With DFT-r2SCAN, we obtain for ScPdGa4 [#63] a mean Bader basin volume (Sc) of 12.3 Å³, a mean Bader basin volume (Pd) of 19.9 Å³ and a mean Bader basin volume (Ga) of 17.5 Å³.

With r2SCAN+U, we obtain for SrVF6 [P-1] a mean Bader basin volume (Sr) of 16.5 Å³, a mean Bader basin volume (V) of 6.4 Å³ and a mean Bader basin volume (F) of 12.9 Å³.

Calculations on Y3MgN [Cmmm] with DFT-r2SCAN yield a mean Bader basin volume (Y) of 21.6 Å³, a mean Bader basin volume (Mg) of 36.1 Å³ and a mean Bader basin volume (N) of 16.7 Å³.

Calculations on ZrTi3 [#59] with DFT-r2SCAN yield a mean Bader basin volume (Zr) of 21.4 Å³ and a mean Bader basin volume (Ti) of 18.0 Å³.

Calculations on SrMg9Al2 [#141] with DFT-r2SCAN yield a mean Bader basin volume (Sr) of 23.8 Å³, a mean Bader basin volume (Mg) of 14.3 Å³ and a mean Bader basin volume (Al) of 60.3 Å³.

With r2SCAN+rVV10, we obtain for AlGePo [#166] a mean Bader basin volume (Al) of 10.6 Å³, a mean Bader basin volume (Ge) of 28.8 Å³ and a mean Bader basin volume (Po) of 49.4 Å³.

With DFT-r2SCAN, we obtain for Li2ThGeSe4 [P2/m] a mean Bader basin volume (Li) of 4.2 Å³, a mean Bader basin volume (Th) of 21.7 Å³, a mean Bader basin volume (Ge) of 18.5 Å³ and a mean Bader basin volume (Se) of 35.3 Å³.

With DFT-r2SCAN, we obtain for CoRh2Pt3 [#11] a mean Bader basin volume (Co) of 10.0 Å³, a mean Bader basin volume (Rh) of 13.8 Å³ and a mean Bader basin volume (Pt) of 16.0 Å³.

Calculations on Pd2TaIn [#123] with DFT-r2SCAN yield a mean Bader basin volume (Pd) of 17.9 Å³, a mean Bader basin volume (Ta) of 14.8 Å³ and a mean Bader basin volume (In) of 16.3 Å³.

Calculations on Ba2CuZnSn2 [P-6m2] with DFT-r2SCAN yield a mean Bader basin volume (Ba) of 30.0 Å³, a mean Bader basin volume (Cu) of 23.7 Å³, a mean Bader basin volume (Zn) of 24.3 Å³ and a mean Bader basin volume (Sn) of 39.2 Å³.

Calculations on Rb4Np3PuO12 [#12] with r2SCAN+U yield a mean Bader basin volume (Rb) of 22.3 Å³, a mean Bader basin volume (Np) of 14.8 Å³, a mean Bader basin volume (Pu) of 16.3 Å³ and a mean Bader basin volume (O) of 14.6 Å³.

Calculations on Sc4CuC2Bi [P-6m2] with DFT-r2SCAN yield a mean Bader basin volume (Sc) of 10.9 Å³, a mean Bader basin volume (Cu) of 24.9 Å³, a mean Bader basin volume (C) of 18.4 Å³ and a mean Bader basin volume (Bi) of 33.8 Å³.